Task: estimate the r2SCAN+rVV10 result for the ligand transfer F* + TiCl4 → Cl* + TiFCl3, which hands Cl to a top Ga atom (originally bonded to 3 N and 3 F) on GaN(0001) with F:Ga(top) = 3:4 (1.40 nm² cell) (remark: other bonds change too; the polar slab has an unscreened field; the saddle may be that of another motion).
Answer: zero-point correction to the activation barrier from the adsorbed state 0.01 eV and ZPE correction to the transition-state energy (vs. separated reactants) 0.04 eV

Q: What does r2SCAN+rVV10 give for the reaction O-H* + (O)2SiH(NMe2)* → (O)3SiH* + HNMe2 (later ligand exchange; following O-H* + SiH(NMe2)3 → O-SiH(NMe2)2* + HNMe2 and then O-H* + O-SiH(NMe2)2* → (O)2SiH(NMe2)* + HNMe2; the grafted Si is bonded to two O of the surface) on hydroxylated α-Al<sub>2</sub>O<sub>3</sub>(0001), with 15.3 bridging OH per nm² (1.37 nm² cell)?
A: The ZPE correction to the forward activation energy is 0.00 eV and the zero-point correction to ΔE<sub>rxn</sub> to the separated products is -0.04 eV.

Task: estimate the r2SCAN+rVV10 result for the ligand transfer O* + Htfac → O-H* + tfac* (tfac = trifluoroacetylacetonate), which hands tfac to a top Ti atom (originally bonded to 5 O) on (110)-oriented rutile TiO<sub>2</sub> with a bare surface (1.15 nm² cell) (remark: sensitive to the slab's thickness).
Answer: zero-point correction to the activation barrier from the adsorbed state -0.03 eV, ZPE correction to the transition-state energy (vs. separated reactants) -0.02 eV, zero-point correction to the adsorption energy before reaction 0.01 eV and zero-point energy correction to the reaction energy, from separated reactants to product -0.03 eV

Task: estimate the r2SCAN+rVV10 result for the etch step Cl2(g) → Cl (on a further Ge) + Cl (on a further Ge), with the surface's Ge-Ge and Ge-Ge parted, and Ge-H formed (the first reaction of Cl2 near the Ge-Ge back bond of (*Ge)GeCl3; once the site has reacted with 2 HCl) on (111)-oriented germanium in which every top surface atom carries one H atom (1.25 nm² cell).
Answer: ZPE correction to the activation energy from the adsorbed state -0.02 eV, zero-point energy correction to the TS energy with respect to the isolated reactants -0.01 eV, ZPE correction to the reactant adsorption energy 0.01 eV and ZPE correction to the reaction energy (separated reactants → product) 0.01 eV

Q: What does r2SCAN+rVV10 give for the reaction Sb(CH3)3(g) → Sb(CH3)2* + CH3* (dissociative adsorption; Sb(CH3)2 goes to the As atom and CH3 to the Ga atom) at two bonded surface atoms (bare Ga and bare As) on clean (110) surface of GaAs (1.35 nm² cell)?
A: The zero-point energy correction to the activation energy from the adsorbed state is -0.06 eV, the ZPE correction to the transition state energy, referenced to the separated reactants is 0.00 eV, the zero-point energy correction to the adsorption energy before reaction is 0.06 eV and the zero-point energy correction to the reaction energy from the separated reactants to the product is 0.03 eV.

Q: What does r2SCAN+rVV10 give for the reaction O-H* + SiCl4 + NMe3 → O-SiCl3* + NMe3·HCl (first ligand exchange) on (101) surface of α-cristobalite SiO<sub>2</sub> with 4.9 Q³ silanols per nm² (1.63 nm² cell)?
A: The zero-point energy correction to the activation barrier from the adsorbed state is 0.00 eV, the ZPE correction to the TS energy (relative to separated reactants) is 0.03 eV, the zero-point correction to the co-adsorption energy of both molecules before reaction is 0.03 eV and the zero-point vibrational energy (ZPVE) correction to the energy of reaction, from separated reactants to separated products is -0.01 eV.

Q: What does r2SCAN+rVV10 give for the reaction Ta(NMe2)5 → Ta(NMe2)4* + NMe2* (dissociative adsorption) on bare monoclinic HfO2(-111) (1.31 nm² cell)?
A: The zero-point energy correction to the activation energy from the adsorbed state is -0.03 eV, the ZPE correction to the transition state energy, referenced to the separated reactants is -0.04 eV, the zero-point energy correction to the adsorption energy before reaction is -0.01 eV and the zero-point energy correction to the reaction energy from the separated reactants to the product is -0.02 eV.

Q: What does r2SCAN+rVV10 give for the etch step (*Si)Si(OH)3 + H2O(g) → *SiH + Si(OH)4(g) (H2O breaking the last Si-Si back bond; once the site has reacted with 2 H2O) on (2×1)-reconstructed Si<sub>0.5</sub>Ge<sub>0.5</sub>(100) surface with each dimer atom terminated by one hydrogen atom (at the Si that starts bonded to O at 1.63, O at 1.64, O at 1.64 and Si at 2.35 Å, whose 2.35 Å bond breaks, 1.22 nm² cell) (remark: one random arrangement of the alloy)?
A: The ZPE correction to the activation energy from the adsorbed state is 0.00 eV, the zero-point energy correction to the TS energy with respect to the isolated reactants is 0.10 eV and the ZPE correction to the reactant adsorption energy is 0.11 eV.

Task: estimate the r2SCAN+rVV10 result for the etch step (*Si)2(*SiI)SiI + Cl2(g) → (*Si)2SiICl + *SiICl (Cl2 breaking the Si-Si dimer bond) on I-Si(100) surface (2×1, 1 I on each dimer atom) (1.18 nm² cell) (remark: includes the strain of a crowded layer; the saddle may be that of another motion).
Answer: ZPE correction to the activation energy from the adsorbed state 0.00 eV and zero-point energy correction to the TS energy with respect to the isolated reactants 0.01 eV

Q: What does r2SCAN+rVV10 give for the reaction W(CO)5* → W(CO)4* + CO* (further dissociation; following W(CO)6 → W(CO)5* + CO*; the grafted W is bonded to three Al of the surface) on bare Al(111) (1.10 nm² cell)?
A: The zero-point energy difference between transition state and initial state is -0.05 eV and the change in zero-point energy on reaction is -0.03 eV.

Task: estimate the r2SCAN+rVV10 result for the etch step *GaCl2 + HCl(g) → *GaCl2-Cl + H (on 1 P), where Cl is shared with Ga (HCl splitting its H-Cl bond; once the site has reacted with 2 HCl) on (110)-oriented GaP with a clean surface (1.25 nm² cell).
Answer: zero-point correction to the activation barrier (from an intermediate) -0.02 eV, ZPE correction to the transition-state energy (vs. separated reactants) -0.04 eV, zero-point correction to the adsorption energy before reaction 0.05 eV and zero-point energy correction to the reaction energy, from separated reactants to product 0.07 eV

Task: estimate the r2SCAN+rVV10 result for the etch step (*N)SiF3 + HF(g) → *NH + SiF4(g) (HF breaking the last Si-N back bond, with a neighbouring group of the surface as the proton's relay; once the site has reacted with 2 HF) on β-Si<sub>3</sub>N<sub>4</sub>(0001) (OH: 6.0 nm⁻², NH: 6.0 nm⁻²) (1.50 nm² cell) (remark: the surface is metastable, as it has a lower form).
Answer: ZPE correction to the activation energy from the adsorbed state 0.01 eV, zero-point energy correction to the TS energy with respect to the isolated reactants 0.08 eV, ZPE correction to the reactant adsorption energy 0.07 eV and change in zero-point energy from isolated reactants to isolated products 0.08 eV

Q: What does r2SCAN+rVV10 give for the etch step *Zn + *OH + HF(g) → *Zn-F + H2O(g) (HF turning OH into H2O) on hydroxylated wurtzite ZnO(10-10), with 3.0 terminal OH, 3.0 bridging OH and 3.0 H2O per nm² (1.34 nm² cell)?
A: The ZPE correction to the activation energy from the adsorbed state is 0.00 eV, the zero-point energy correction to the TS energy with respect to the isolated reactants is 0.06 eV, the ZPE correction to the reactant adsorption energy is 0.06 eV and the change in zero-point energy from isolated reactants to isolated products is 0.01 eV.

Task: estimate the r2SCAN+rVV10 result for the reaction C2H5* + H* → C2H6(g) (recombinative desorption) at two bonded surface atoms (In-C2H5 and P-H) on otherwise bare InP(110) (1.47 nm² cell).
Answer: zero-point energy difference between transition state and initial state -0.09 eV and change in the reaction energy on including ZPE, with the products fully separated 0.06 eV

Task: estimate the r2SCAN+rVV10 result for the reaction O-H* + In(EtCp) → O-In* + EtCpH (first ligand exchange) on hydroxylated bixbyite In<sub>2</sub>O<sub>3</sub>(111) surface with a bridging OH density of 3.4 nm⁻² (1.78 nm² cell).
Answer: zero-point energy correction to the activation energy from the adsorbed state -0.10 eV, ZPE correction to the transition state energy, referenced to the separated reactants -0.11 eV and zero-point correction to ΔE<sub>rxn</sub>, from the separated reactants to the separated products -0.01 eV

Task: estimate the r2SCAN+rVV10 result for the etch step (*O)2Si(OH)2 + H2O(g) → (*O)Si(OH)3 + *OH (H2O breaking the Si-O back bond, with a neighbouring group of the surface as the proton's relay; once the site has reacted with 1 H2O) on amorphous Si<sub>2</sub>N<sub>2</sub>O with surface concentrations [NH<sub>2</sub>] = 1.7 nm⁻², [OH] = 3.4 nm⁻² and [NH] = 3.4 nm⁻² (at the Si that starts bonded to O at 1.60, O at 1.63, O at 1.63 and O at 1.63 Å, whose 1.63 Å bond breaks, 1.18 nm² cell) (remark: one patch of a glass that a learned potential made; one site of one small amorphous model; the surface is metastable, as it has a lower form).
Answer: ZPE correction to the activation energy from the adsorbed state -0.12 eV, zero-point energy correction to the TS energy with respect to the isolated reactants 0.00 eV and ZPE correction to the reactant adsorption energy 0.12 eV

Q: What does r2SCAN+rVV10 give for the reaction SiH4(g) → SiH3* + H* (dissociative adsorption; SiH3 goes to the Al atom and H to the N atom) at two top atoms that face each other across a trough (bare Al and bare N) on clean AlN(10-10) (1.23 nm² cell)?
A: The zero-point energy correction to the activation energy from the adsorbed state is -0.09 eV, the ZPE correction to the transition state energy, referenced to the separated reactants is -0.04 eV, the zero-point energy correction to the adsorption energy before reaction is 0.05 eV and the zero-point energy correction to the reaction energy from the separated reactants to the product is 0.11 eV.

Task: estimate the r2SCAN+rVV10 result for the ligand transfer F* + TiCl4 → Cl* + TiFCl3, which hands Cl to a top Sn atom (originally bonded to 5 O and 1 F) on fluorinated rutile SnO<sub>2</sub>(110) (9.3 F/nm²) (1.29 nm² cell) (remark: sensitive to the slab's thickness).
Answer: zero-point correction to the activation barrier from the adsorbed state 0.00 eV, ZPE correction to the transition-state energy (vs. separated reactants) 0.02 eV, zero-point correction to the adsorption energy before reaction 0.02 eV and change in zero-point energy from the separated reactants to the separated products 0.00 eV

Q: What does r2SCAN+rVV10 give for the reaction AsH3(g) → AsH2* + H* (dissociative adsorption; AsH2 goes to the Ge atom and H to the Sn atom) at the two atoms of one dimer (bare Ge and bare Sn) on otherwise H-saturated Ge(001)(2×1) (2.56 nm² cell)?
A: The zero-point energy correction to the activation energy from the adsorbed state is -0.10 eV, the ZPE correction to the transition state energy, referenced to the separated reactants is -0.04 eV, the zero-point energy correction to the adsorption energy before reaction is 0.07 eV and the zero-point energy correction to the reaction energy from the separated reactants to the product is 0.02 eV.